Simulation summary

r²SCAN gives a Ru monovacancy (V_Ru) in cubic RuAl in Pm-3m a ΔV_rel, 108-site supercell of -1.8 Å^3.
rev-vdW-DF2 predicts that the band of the antisymmetric Zr-F stretch of F bonded to three Zr (mixed with the Zr-F stretch of F bonded to two Zr; 3 modes per cell) on fluorinated monoclinic ZrO2(-111), with 18.0 F per nm² (1.3 nm² per periodic cell) has a ⟨d⟩ of the stretching bonds of 2.194 Å.
PBEsol on HSE06 geometries predicts that a Hf monovacancy (V_Hf) in o-HfO2 in Pca2_1 (charge -3, spin 1/2, about C1 symmetry, nucleus: Hf with 7 O at 2.00 to 2.27 Å, 2.12 Å from the atom with the most spin) (remark: this charge is never the stable one; the electron may be partly the host's own) has a spin-up minus spin-down electron count in the atom's Voronoi cell of -0.007 electrons.
HSE06 on r2SCAN+rVV10 geometries gives Al0.75Sc0.25N (wurtzite), B content 8.33% of cation sites ((0001) film under +1% biaxial strain, one quasirandom Al32Sc12B4N48 supercell, lowest of the unconstrained polarization-reversal paths found, 48 f.u. reversed) (remark: not checked against measurements) a barrier height for polarization switching of 49.3 meV per formula unit.
PBE0-D3(BJ) gives the gas-phase reaction HfCl3(OEt) → HfCl2(OEt) + Cl (remark: not checked against measurements) a DH_298 (bond dissociation enthalpy) of 505.8 kJ mol⁻¹ and a ΔrS(298 K, 1 bar) of 148 J/(mol K).
LAK on r2SCAN geometries predicts that an In atom (bonded to 5 O; 3.13 Å from the defect) at an O vacancy (charge 0; the missing O was bonded to 2 In and 1 Ga; nearest metals Ga at 1.8 Å, In at 2.1 Å, In at 2.6 Å, In at 3.1 Å and In at 3.2 Å) in amorphous oxide with a metal composition of In:Ga:Zn = 10:1:1 (remark: such values missed their lab check, which had only other elements; a learned potential made the glass; it may ionize in a larger cell) has a ¹¹⁵In quadrupolar coupling constant C_Q of -90 MHz.
r²SCAN predicts that the O–Al complex (O_i–Al_Ga) in monoclinic InGaZnO4 in P2/m (Ga and Zn ordered in rows, charge +2, C1 symmetry, local vibrational mode: the highest of 5) (remark: its lab check passed, but had no case like this) has a harmonic vibrational frequency of 898 1/cm, a harmonic frequency ω with the defect oxygen atom labeled as ¹⁸O instead of ¹⁶O of 868 1/cm and a localized-mode frequency in the harmonic approximation with an O at 1.44 Å from the defect's O labeled as ¹⁸O rather than ¹⁶O of 884 1/cm.
optB88-vdW//rev-vdW-DF2 gives the reaction Ta(N(CH3)2)5(g) + 2 SiHCl3(g) → TaSi2(s) + 5 HCN(g) + 1/2 H2(g) + 5 CH4(g) + 6 HCl(g) (remark: this method missed its lab check, putting depositions too far uphill) a ΔEel for the reaction of 11.06 eV, a ΔG_rxn (200 °C, each gas at 1 bar) of 0.39 eV, a ΔG_rxn (300 °C, each gas at 1 bar) of -1.56 eV and a ΔG_rxn (400 °C, each gas at 1 bar) of -3.50 eV.
B2GP-PLYP-D3(BJ)//ωB97X-D3(BJ) predicts that the gas-phase dissociative electron attachment e⁻ + CHBr → CH + Br⁻ (remark: not checked against measurements; a ground state's spin is unsure) has a 0 K thermochemical threshold energy of 0.01 eV.
HSE06-D3(BJ)//r2SCAN+rVV10 predicts that the reaction Sc* + F* + Al(CH3)3(g) → Sc(CH3)* + AlF(CH3)2(g) at a top Sc atom (originally bonded to 5 F) on fivefold site of ScF3(100) (1.62 nm² slab cell) (remark: not checked against measurements; a state may be metastable) has a ΔE_rxn for the ligand-uptake step of 0.88 eV.
B3LYP-D4/C-PCM gives the aqueous cleavage of the Si-H bond of Si(SiH3)3-H (a cluster model of silicon) by HO2⁻ (keeping its O-O bond) (3 additional explicit water molecules, 1 M etchant, associative mechanism) (remark: this method missed its lab check) a Gibbs free energy rise ΔG (25 °C, between the two barrier-defining points of ωB97M-V) of 88.9 kJ mol⁻¹.
transition-state theory on ωB97M-V//r2SCAN+rVV10 predicts that the reaction O-[C3H9Si]* + HfI4 → O-HfI3* + [C3H9Si]I at a full inhibitor layer of (dimethylamino)trimethylsilane (bound by SiMe3(NMe2) + H* → SiC3H9* + C2H7N; 2.8 per nm²), less one molecule per cell, on a-SiO2 slab with 4.1 surface OH per nm² (surface cell area 1.45 nm², p = 10 Pa) (remark: not checked against measurements; an unconfirmed saddle; one patch of a glass that a learned potential made; the slab has a lower form; with estimated vibrations) has a log k (base 10, k in s⁻¹) for the surface reaction from the adsorbed state at 250 °C of -8.0.
r2SCAN+rVV10 predicts that the reaction HfCl4 → HfCl3* + Cl* at a full inhibitor layer of acetic acid (bound by AcOH → C2H3O2* + ½ H2; 7.2 per nm²) on clean Pt(111) surface (in-plane cell area 1.67 nm²) (remark: not checked against measurements; includes a rearrangement of the surface; the inhibitors move aside, over an unknown barrier) has a final-state energy with products adsorbed, relative to reactants at infinite separation of -1.65 eV.
HSE06 gives Au on Al's site in alpha-Al2O3 in R-3c (in its lowest form at each charge) (remark: not checked against measurements) a V_rel (q = 0) of 10.9 Å^3.
ωB97M-V//ωB97X-D3(BJ) gives the gas-phase ion-pair formation e⁻ + MoCl(OMe) → Mo(OMe)⁺ + Cl⁻ + e⁻ (remark: not checked against measurements) a 0 K thermochemical threshold energy of 7.86 eV.
r2SCAN + Boltzmann transport with a constant mean free path gives orthorhombic YPd2Si in Pnma (r2SCAN-optimized geometry, lattice parameters a > b > c) (remark: not checked against measurements) a [ρ(B) − ρ(0)]/ρ(0) (orbital, B ⊥ J, mean of three axes, Bλ = 100 T nm) of 2.4 %, a [ρ(B) − ρ(0)]/ρ(0) (orbital, B ⊥ J, mean of three axes, Bλ = 1000 T nm) of 64 %, an orbital Δρ∥/ρ0 averaged over three axes at Bℓ = 100 T·nm of 1.0 % and an orbital Δρ∥/ρ0 averaged over three axes at Bℓ = 1000 T·nm of 17 %.